Simulation summary

PBEsol run on trigonal Mo2CrTiN4 (space group No. 164) finished: single-crystal elastic constant C33 = 777.4 GPa, single-crystal elastic constant C44 = 234.4 GPa, Hill-averaged Poisson ratio = 0.233, isotropic aggregate VP = 9.188 km/s, S-wave velocity of the polycrystalline material = 5.420 km/s, θD from the mean sound velocity = 850.9 K
PBEsol run on tetragonal Hf2Co (space group No. 140), on the lattice of Ta2Co finished: single-crystal elastic constant C33 = 280.6 GPa, single-crystal elastic constant C44 = 23.78 GPa, Hill-averaged Poisson ratio = 0.439, isotropic aggregate VP = 4.172 km/s, S-wave velocity of the polycrystalline material = 1.373 km/s, θD from the mean sound velocity = 188.4 K
PBEsol run on Mg2Y3Al (space group P-3m1) finished: single-crystal elastic constant C33 = 120.9 GPa, single-crystal elastic constant C44 = 27.07 GPa, Hill-averaged Poisson ratio = 0.253, isotropic aggregate VP = 4.951 km/s, S-wave velocity of the polycrystalline material = 2.849 km/s, θD from the mean sound velocity = 322.1 K
PBEsol run on AlSc4N5 (space group I4/m) finished: single-crystal elastic constant C33 = 408.0 GPa, single-crystal elastic constant C44 = 175.1 GPa, Hill-averaged Poisson ratio = 0.203, isotropic aggregate VP = 10.02 km/s, S-wave velocity of the polycrystalline material = 6.119 km/s, θD from the mean sound velocity = 913.3 K
HSE06 run on tetragonal Au2CuPbTe4 (space group No. 121) finished: single-crystal elastic constant C33 = 63.22 GPa, single-crystal elastic constant C44 = 22.93 GPa, Hill-averaged Poisson ratio = 0.364, isotropic aggregate VP = 3.008 km/s, S-wave velocity of the polycrystalline material = 1.391 km/s, θD from the mean sound velocity = 148.4 K
PBEsol run on rhombohedral SbGaCl6 (space group No. 148) finished: single-crystal elastic constant C33 = 59.35 GPa, single-crystal elastic constant C44 = 26.93 GPa, Hill-averaged Poisson ratio = 0.229, isotropic aggregate VP = 3.844 km/s, S-wave velocity of the polycrystalline material = 2.280 km/s, θD from the mean sound velocity = 260.8 K
PBEsol run on tetragonal MgAg2Sn (space group No. 123) finished: single-crystal elastic constant C33 = 110.2 GPa, single-crystal elastic constant C44 = 22.76 GPa, Hill-averaged Poisson ratio = 0.366, isotropic aggregate VP = 3.762 km/s, S-wave velocity of the polycrystalline material = 1.730 km/s, θD from the mean sound velocity = 217.9 K
PBEsol run on hexagonal Nb2Mn3Au (space group No. 194) finished: single-crystal elastic constant C33 = 398.0 GPa, single-crystal elastic constant C44 = 91.59 GPa, Hill-averaged Poisson ratio = 0.315, isotropic aggregate VP = 5.941 km/s, S-wave velocity of the polycrystalline material = 3.090 km/s, θD from the mean sound velocity = 429.6 K
HSE06 run on tetragonal TiAg2Al5 (space group No. 139), on the lattice of TiCo2Al5 finished: single-crystal elastic constant C33 = 255.5 GPa, single-crystal elastic constant C44 = 139.1 GPa, Hill-averaged Poisson ratio = 0.334, isotropic aggregate VP = 7.347 km/s, S-wave velocity of the polycrystalline material = 3.668 km/s, θD from the mean sound velocity = 515.2 K
rVV10 run on rhombohedral S7O6F30 (space group No. 148) finished: single-crystal elastic constant C33 = 44.99 GPa, single-crystal elastic constant C44 = 4.38 GPa, Hill-averaged Poisson ratio = 0.263
HSE06 run on tetragonal Ba2ZrO4 (space group No. 139), on the lattice of Ba2AlO4 finished: single-crystal elastic constant C33 = 336.9 GPa, single-crystal elastic constant C44 = 31.27 GPa, Hill-averaged Poisson ratio = 0.356
PBEsol run on rhombohedral RbInS2 (space group No. 166) finished: single-crystal elastic constant C33 = 84.46 GPa, single-crystal elastic constant C44 = 24.88 GPa, Hill-averaged Poisson ratio = 0.287, isotropic aggregate VP = 4.245 km/s, S-wave velocity of the polycrystalline material = 2.320 km/s, θD from the mean sound velocity = 264.1 K
PBEsol run on tetragonal Al3Mo2Cu (space group No. 123) finished: single-crystal elastic constant C33 = 290.7 GPa, single-crystal elastic constant C44 = 68.64 GPa, Hill-averaged Poisson ratio = 0.332, isotropic aggregate VP = 5.925 km/s, S-wave velocity of the polycrystalline material = 2.973 km/s, θD from the mean sound velocity = 406.0 K
r2SCAN run on TiRuNi2Ge2 (space group P4mm) finished: single-crystal elastic constant C33 = 239.9 GPa, single-crystal elastic constant C44 = 6.29 GPa, Hill-averaged Poisson ratio = 0.450
PBEsol run on tetragonal Au6NiBi (space group No. 123) finished: single-crystal elastic constant C33 = 149.8 GPa, single-crystal elastic constant C44 = 14.62 GPa, Hill-averaged Poisson ratio = 0.460, isotropic aggregate VP = 3.047 km/s, S-wave velocity of the polycrystalline material = 0.828 km/s, θD from the mean sound velocity = 108.0 K
r2SCAN run on hexagonal Sr2CoCuP2 (space group No. 187) finished: single-crystal elastic constant C33 = 120.6 GPa, single-crystal elastic constant C44 = 40.39 GPa, Hill-averaged Poisson ratio = 0.263, isotropic aggregate VP = 5.335 km/s, S-wave velocity of the polycrystalline material = 3.027 km/s, θD from the mean sound velocity = 368.5 K
PBEsol run on trigonal RbLiGeF6 (space group No. 149) finished: single-crystal elastic constant C33 = 47.64 GPa, single-crystal elastic constant C44 = 15.20 GPa, 50th-percentile optical transition energy = 15.26 eV, Hill-averaged Poisson ratio = 0.296, isotropic aggregate VP = 3.816 km/s, S-wave velocity of the polycrystalline material = 2.055 km/s
PBEsol run on tetragonal HfSiTe (space group No. 129) finished: single-crystal elastic constant C33 = 36.97 GPa, single-crystal elastic constant C44 = 47.85 GPa, Hill-averaged Poisson ratio = 0.184, isotropic aggregate VP = 3.670 km/s, S-wave velocity of the polycrystalline material = 2.283 km/s, θD from the mean sound velocity = 271.6 K
PBEsol run on La2Rh4GaAl3 (space group P-4m2) finished: single-crystal elastic constant C33 = 173.6 GPa, single-crystal elastic constant C44 = 23.42 GPa, Hill-averaged Poisson ratio = 0.385, isotropic aggregate VP = 4.661 km/s, S-wave velocity of the polycrystalline material = 2.016 km/s, θD from the mean sound velocity = 256.6 K
rev-vdW-DF2 run on rhombohedral TiNBr (space group No. 166) finished: single-crystal elastic constant C33 = 50.64 GPa, single-crystal elastic constant C44 = 7.54 GPa, Hill-averaged Poisson ratio = 0.312
HSE06 run on tetragonal Al2Te3 (space group No. 109) finished: single-crystal elastic constant C33 = 31.38 GPa, single-crystal elastic constant C44 = 14.23 GPa, Hill-averaged Poisson ratio = 0.240, isotropic aggregate VP = 2.987 km/s, S-wave velocity of the polycrystalline material = 1.747 km/s, θD from the mean sound velocity = 174.9 K
PBEsol run on rhombohedral Pb4CdS2Se3 (space group No. 166), on the lattice of Pb4MgS2Se3 finished: single-crystal elastic constant C33 = 87.55 GPa, single-crystal elastic constant C44 = 36.72 GPa, Hill-averaged Poisson ratio = 0.314, isotropic aggregate VP = 3.503 km/s, S-wave velocity of the polycrystalline material = 1.825 km/s, θD from the mean sound velocity = 205.9 K
PBEsol run on tetragonal CoRhNi4Zn2C2 (space group No. 139) finished: single-crystal elastic constant C33 = 471.4 GPa, single-crystal elastic constant C44 = 69.63 GPa, Hill-averaged Poisson ratio = 0.330, isotropic aggregate VP = 6.354 km/s, S-wave velocity of the polycrystalline material = 3.202 km/s, θD from the mean sound velocity = 485.9 K
PBEsol run on Hf5CoZn4 (space group P4/mmm) finished: single-crystal elastic constant C33 = 157.4 GPa, single-crystal elastic constant C44 = 25.93 GPa, Hill-averaged Poisson ratio = 0.385, isotropic aggregate VP = 3.875 km/s, S-wave velocity of the polycrystalline material = 1.674 km/s, θD from the mean sound velocity = 219.8 K
r2SCAN run on tetragonal Mg4LaGa3 (space group No. 123) finished: single-crystal elastic constant C33 = 105.6 GPa, single-crystal elastic constant C44 = 42.19 GPa, Hill-averaged Poisson ratio = 0.208, isotropic aggregate VP = 5.105 km/s, S-wave velocity of the polycrystalline material = 3.100 km/s, θD from the mean sound velocity = 361.0 K
r2SCAN run on trigonal Ga2Al4As3Sb3 (space group No. 156) finished: single-crystal elastic constant C33 = 130.8 GPa, single-crystal elastic constant C44 = 32.75 GPa, Hill-averaged Poisson ratio = 0.250, theoretical Vickers hardness (Hv, empirical model) = 5.603 GPa, isotropic aggregate VP = 5.012 km/s, S-wave velocity of the polycrystalline material = 2.892 km/s
r2SCAN run on rhombohedral Rh4NiSi2 (space group No. 166) finished: single-crystal elastic constant C33 = 366.9 GPa, single-crystal elastic constant C44 = 104.4 GPa, Hill-averaged Poisson ratio = 0.322, isotropic aggregate VP = 6.225 km/s, S-wave velocity of the polycrystalline material = 3.193 km/s, θD from the mean sound velocity = 450.0 K
r2SCAN run on trigonal MgPb3Sn2S6 (space group No. 156) finished: single-crystal elastic constant C33 = 96.84 GPa, single-crystal elastic constant C44 = 45.71 GPa, Hill-averaged Poisson ratio = 0.278, isotropic aggregate VP = 4.123 km/s, S-wave velocity of the polycrystalline material = 2.286 km/s, θD from the mean sound velocity = 261.4 K
PBEsol run on Cr2GaC MAX phase (space group P63/mmc) finished: single-crystal elastic constant C33 = 370.5 GPa, single-crystal elastic constant C44 = 146.1 GPa, Hill-averaged Poisson ratio = 0.235, isotropic aggregate VP = 7.250 km/s, S-wave velocity of the polycrystalline material = 4.267 km/s, θD from the mean sound velocity = 638.0 K
r2SCAN run on tetragonal MgZrCoRh (space group No. 111), on the lattice of MgZrRuRh finished: single-crystal elastic constant C33 = 198.8 GPa, single-crystal elastic constant C44 = 61.65 GPa, Hill-averaged Poisson ratio = 0.287, isotropic aggregate VP = 5.284 km/s, S-wave velocity of the polycrystalline material = 2.889 km/s, θD from the mean sound velocity = 380.0 K
PBEsol run on Mg4Pt2PdZn (space group R-3m) finished: single-crystal elastic constant C33 = 204.3 GPa, single-crystal elastic constant C44 = 31.24 GPa, Hill-averaged Poisson ratio = 0.363, isotropic aggregate VP = 4.104 km/s, S-wave velocity of the polycrystalline material = 1.905 km/s, θD from the mean sound velocity = 255.1 K
PBEsol run on trigonal RuAl5 (space group No. 164) finished: single-crystal elastic constant C33 = 187.1 GPa, single-crystal elastic constant C44 = 44.27 GPa, Hill-averaged Poisson ratio = 0.272, isotropic aggregate VP = 6.503 km/s, S-wave velocity of the polycrystalline material = 3.637 km/s, θD from the mean sound velocity = 484.0 K